Simulation summary

| formula | system | functional | remark | core-level Si 2p binding-energy shift (relative to the mean line inside the Si) [eV] | initial-state part of the Si 2p shift (relative to the mean line inside the Si) [eV] | final-state (screening) part of the Si 2p shift (relative to the mean line inside the Si) [eV] |
|---|---|---|---|---|---|---|
| SiO2/Si(001) (model 3) | Si atom (bonded to 3 O at 1.62 to 1.63 Å and 1 Si at 2.33 Å; 0.5 Å into the Si from the interface) in a stack | PBEsol ΔSCF on HSE06 geometries | atoms' shifts narrowly missed their lab check; one small model of the interface; the frozen core made Si's shifts 12% too large in test molecules | 1.99 | 0.84 | 1.15 |